When a neutral He atom interacting with a neutral Fe atom in vacuum (lowest electronic state found, relative to the separate atoms) is calculated with scalar-relativistic MP2 (remark: not checked against measurements), the pair potential V(r) at r = 2 Å is 0.633 eV, the pair potential V(r) at r = 2.2 Å is 0.505 eV, the pair potential V(r) at r = 2.4 Å is 0.299 eV, the pair potential V(r) at r = 2.6 Å is 0.185 eV, the pair potential V(r) at r = 2.8 Å is 0.111 eV and the pair potential V(r) at r = 3 Å is 0.064 eV.
We ran scalar-relativistic PBE0 on an isolated pair of neutral Na and Bi atoms (lowest electronic state found, relative to the separate atoms) (remark: not checked against measurements; lacks spin-orbit coupling, which matters here) and found that its pair potential V(r) at r = 1.5 Å is 16.76 eV, its pair potential V(r) at r = 1.6 Å is 11.92 eV, its pair potential V(r) at r = 1.8 Å is 5.920 eV, its pair potential V(r) at r = 2 Å is 2.770 eV, its pair potential V(r) at r = 2.2 Å is 0.801 eV and its pair potential V(r) at r = 2.4 Å is -0.297 eV.
We ran scalar-relativistic CCSD(T) on a neutral Al atom interacting with a neutral V atom in vacuum (lowest electronic state found, relative to the separate atoms) (remark: not checked against measurements) and found that its pair potential V(r) at r = 0.15 Å is 10384.1 eV, its pair potential V(r) at r = 0.2 Å is 5931.4 eV, its pair potential V(r) at r = 0.25 Å is 3746.6 eV, its pair potential V(r) at r = 0.3 Å is 2562.8 eV, its pair potential V(r) at r = 0.35 Å is 1761.4 eV and its pair potential V(r) at r = 0.4 Å is 1226.6 eV.
We ran scalar-relativistic MP2 on a neutral N atom interacting with a neutral Sr atom in vacuum (lowest electronic state found, relative to the separate atoms) (remark: not checked against measurements) and found that its pair potential V(r) at r = 1.1 Å is 25.17 eV, its pair potential V(r) at r = 1.2 Å is 14.93 eV, its pair potential V(r) at r = 1.3 Å is 8.781 eV, its pair potential V(r) at r = 1.4 Å is 4.991 eV, its pair potential V(r) at r = 1.5 Å is 2.572 eV and its pair potential V(r) at r = 1.6 Å is 0.989 eV.
We ran scalar-relativistic r²SCAN on an isolated pair of neutral O and Os atoms (lowest electronic state found, relative to the separate atoms) (remark: not checked against measurements) and found that its pair potential V(r) at r = 0.5 Å is 896.0 eV, its pair potential V(r) at r = 0.6 Å is 485.1 eV and its pair potential V(r) at r = 0.7 Å is 264.8 eV.
When a neutral Co atom interacting with a neutral Lu atom in vacuum (lowest electronic state found, relative to the separate atoms) is calculated with scalar-relativistic r²SCAN (remark: not checked against measurements; r2SCAN's free Co atom has a configuration that isn't the lowest in CCSD(T)), the pair potential V(r) at r = 1.6 Å is 1.293 eV, the pair potential V(r) at r = 1.8 Å is -1.601 eV and the pair potential V(r) at r = 2 Å is -2.162 eV.
When a neutral Si atom interacting with a neutral S atom in vacuum (lowest electronic state found, relative to the separate atoms) is calculated with scalar-relativistic CCSD(T) (remark: not checked against measurements), the pair potential V(r) at r = 0.45 Å is 808.3 eV, the pair potential V(r) at r = 0.5 Å is 595.0 eV, the pair potential V(r) at r = 0.6 Å is 340.0 eV, the pair potential V(r) at r = 0.7 Å is 208.5 eV, the pair potential V(r) at r = 0.8 Å is 135.0 eV and the pair potential V(r) at r = 0.9 Å is 90.39 eV.
When an isolated pair of neutral Tc and W atoms (lowest electronic state found, relative to the separate atoms) is calculated with scalar-relativistic PBE0 (remark: not checked against measurements; lacks spin-orbit coupling, which matters here), the pair potential V(r) at r = 1.1 Å is 127.1 eV, the pair potential V(r) at r = 1.2 Å is 74.12 eV, the pair potential V(r) at r = 1.3 Å is 41.77 eV, the pair potential V(r) at r = 1.4 Å is 22.09 eV, the pair potential V(r) at r = 1.5 Å is 10.33 eV and the pair potential V(r) at r = 1.6 Å is 3.537 eV.
When a neutral Mn atom interacting with a neutral Au atom in vacuum (lowest electronic state found, relative to the separate atoms) is calculated with scalar-relativistic LDA (remark: not checked against measurements), the pair potential V(r) at r = 0.3 Å is 10808.0 eV, the pair potential V(r) at r = 0.35 Å is 7163.6 eV, the pair potential V(r) at r = 0.4 Å is 4861.6 eV, the pair potential V(r) at r = 0.45 Å is 3411.2 eV, the pair potential V(r) at r = 0.5 Å is 2461.3 eV and the pair potential V(r) at r = 0.6 Å is 1335.7 eV.
When an isolated pair of neutral Ar and Rh atoms (lowest electronic state found, relative to the separate atoms) is calculated with scalar-relativistic PBE0 (remark: not checked against measurements), the pair potential V(r) at r = 1.2 Å is 46.48 eV, the pair potential V(r) at r = 1.3 Å is 30.46 eV, the pair potential V(r) at r = 1.4 Å is 19.98 eV, the pair potential V(r) at r = 1.5 Å is 13.05 eV, the pair potential V(r) at r = 1.6 Å is 8.473 eV and the pair potential V(r) at r = 1.8 Å is 3.230 eV.
We ran scalar-relativistic r²SCAN on an isolated pair of neutral Be and Ir atoms (lowest electronic state found, relative to the separate atoms) (remark: not checked against measurements; lacks spin-orbit coupling, which matters here) and found that its pair potential V(r) at r = 0.7 Å is 159.3 eV, its pair potential V(r) at r = 0.8 Å is 94.37 eV, its pair potential V(r) at r = 0.9 Å is 56.36 eV, its pair potential V(r) at r = 1 Å is 33.79 eV, its pair potential V(r) at r = 1.1 Å is 20.25 eV and its pair potential V(r) at r = 1.2 Å is 11.92 eV.
We ran scalar-relativistic ωB97M-V on a neutral Li atom interacting with a neutral Re atom in vacuum (lowest electronic state found, relative to the separate atoms) (remark: not checked against measurements; lacks spin-orbit coupling, which matters here) and found that its pair potential V(r) at r = 0.7 Å is 123.1 eV, its pair potential V(r) at r = 0.8 Å is 75.15 eV, its pair potential V(r) at r = 0.9 Å is 46.44 eV, its pair potential V(r) at r = 1 Å is 28.98 eV, its pair potential V(r) at r = 1.1 Å is 18.42 eV and its pair potential V(r) at r = 1.2 Å is 12.09 eV.
When a neutral Ar atom interacting with a neutral W atom in vacuum (lowest electronic state found, relative to the separate atoms) is calculated with scalar-relativistic ωB97M-V (remark: not checked against measurements; lacks spin-orbit coupling, which matters here), the pair potential V(r) at r = 1.6 Å is 12.61 eV, the pair potential V(r) at r = 1.8 Å is 5.551 eV, the pair potential V(r) at r = 2 Å is 2.476 eV, the pair potential V(r) at r = 2.2 Å is 1.208 eV, the pair potential V(r) at r = 2.4 Å is 0.704 eV and the pair potential V(r) at r = 2.6 Å is 0.453 eV.
When a neutral N atom interacting with a neutral Cl atom in vacuum (lowest electronic state found, relative to the separate atoms) is calculated with scalar-relativistic MP2 (remark: not checked against measurements), the pair potential V(r) at r = 0.35 Å is 820.5 eV, the pair potential V(r) at r = 0.4 Å is 585.9 eV, the pair potential V(r) at r = 0.45 Å is 433.3 eV, the pair potential V(r) at r = 0.5 Å is 330.8 eV, the pair potential V(r) at r = 0.6 Å is 205.6 eV and the pair potential V(r) at r = 0.7 Å is 122.2 eV.
We ran scalar-relativistic Hartree-Fock on a neutral As atom interacting with a neutral Au atom in vacuum (lowest electronic state found, relative to the separate atoms) (remark: not checked against measurements) and found that its pair potential V(r) at r = 0.8 Å is 552.8 eV, its pair potential V(r) at r = 0.9 Å is 343.9 eV, its pair potential V(r) at r = 1 Å is 216.6 eV, its pair potential V(r) at r = 1.1 Å is 135.7 eV, its pair potential V(r) at r = 1.2 Å is 85.13 eV and its pair potential V(r) at r = 1.3 Å is 53.66 eV.
When a neutral Sr atom interacting with a neutral La atom in vacuum (lowest electronic state found, relative to the separate atoms) is calculated with scalar-relativistic CCSD(T) (remark: not checked against measurements), the pair potential V(r) at r = 0.35 Å is 8274.9 eV, the pair potential V(r) at r = 0.4 Å is 5662.8 eV, the pair potential V(r) at r = 0.45 Å is 4052.8 eV, the pair potential V(r) at r = 0.7 Å is 1022.0 eV, the pair potential V(r) at r = 0.8 Å is 624.4 eV and the pair potential V(r) at r = 0.9 Å is 404.7 eV.
We ran scalar-relativistic CCSD(T) on a neutral As atom interacting with a neutral Bi atom in vacuum (lowest electronic state found, relative to the separate atoms) (remark: not checked against measurements; lacks spin-orbit coupling, which matters here) and found that its pair potential V(r) at r = 1.8 Å is 4.532 eV, its pair potential V(r) at r = 2 Å is -0.519 eV and its pair potential V(r) at r = 2.2 Å is -2.430 eV.
We ran scalar-relativistic CCSD(T) on a neutral Na atom interacting with a neutral Ca atom in vacuum (lowest electronic state found, relative to the separate atoms) (remark: not checked against measurements) and found that its pair potential V(r) at r = 0.4 Å is 1039.9 eV, its pair potential V(r) at r = 0.45 Å is 763.8 eV, its pair potential V(r) at r = 0.5 Å is 559.4 eV, its pair potential V(r) at r = 0.6 Å is 316.4 eV, its pair potential V(r) at r = 0.7 Å is 193.4 eV and its pair potential V(r) at r = 0.8 Å is 127.1 eV.
We ran scalar-relativistic LDA on a neutral Na atom interacting with a neutral Co atom in vacuum (lowest electronic state found, relative to the separate atoms) (remark: not checked against measurements) and found that its pair potential V(r) at r = 0.15 Å is 10104.3 eV, its pair potential V(r) at r = 0.2 Å is 5743.2 eV, its pair potential V(r) at r = 0.25 Å is 3616.8 eV, its pair potential V(r) at r = 0.3 Å is 2441.2 eV, its pair potential V(r) at r = 0.35 Å is 1642.1 eV and its pair potential V(r) at r = 0.4 Å is 1126.8 eV.
When an isolated pair of neutral Ge and Ta atoms (lowest electronic state found, relative to the separate atoms) is calculated with scalar-relativistic Hartree-Fock (remark: not checked against measurements), the pair potential V(r) at r = 0.35 Å is 8111.1 eV, the pair potential V(r) at r = 0.4 Å is 5483.8 eV, the pair potential V(r) at r = 0.45 Å is 3845.1 eV, the pair potential V(r) at r = 0.5 Å is 2765.9 eV, the pair potential V(r) at r = 0.6 Å is 1471.5 eV and the pair potential V(r) at r = 0.7 Å is 805.1 eV.
We ran scalar-relativistic PBE0 on an isolated pair of neutral C and Cl atoms (lowest electronic state found, relative to the separate atoms) (remark: not checked against measurements) and found that its pair potential V(r) at r = 1.4 Å is -3.161 eV.
We ran scalar-relativistic CCSD(T) on an isolated pair of neutral Rh and Ag atoms (lowest electronic state found, relative to the separate atoms) (remark: not checked against measurements) and found that its pair potential V(r) at r = 1.6 Å is 14.67 eV, its pair potential V(r) at r = 1.8 Å is 5.322 eV, its pair potential V(r) at r = 2 Å is 0.929 eV, its pair potential V(r) at r = 2.2 Å is -0.948 eV and its pair potential V(r) at r = 2.4 Å is -1.590 eV.
We ran scalar-relativistic r²SCAN on an isolated pair of neutral Co and In atoms (lowest electronic state found, relative to the separate atoms) (remark: not checked against measurements; r2SCAN's free Co atom has a configuration that isn't the lowest in CCSD(T)) and found that its pair potential V(r) at r = 1.6 Å is 9.557 eV, its pair potential V(r) at r = 1.8 Å is 2.809 eV, its pair potential V(r) at r = 2 Å is -0.111 eV and its pair potential V(r) at r = 2.2 Å is -1.491 eV.
We ran scalar-relativistic PBE0 on a neutral V atom interacting with a neutral Pb atom in vacuum (lowest electronic state found, relative to the separate atoms) (remark: not checked against measurements) and found that its pair potential V(r) at r = 0.7 Å is 775.8 eV, its pair potential V(r) at r = 0.8 Å is 464.1 eV and its pair potential V(r) at r = 0.9 Å is 291.3 eV.